formula; space group; functional; birefringence magnitude; index of refraction (n)
monoclinic Rb2TeS4; C2/m, monoclinic; r2SCANh, of the electrons alone, at long wavelengths; 0.861; 2.289